DFT results

1. BaSr₂In₂Sb₄ (C2/m): r2SCAN+rVV10 solar absorptance αs (opaque) 57 %, luminous transmittance T_lum for a 10 nm thin film 33 %, spectral width of the indefinite-permittivity range 0.00 eV, mean interband ε″ (800–2500 nm) 11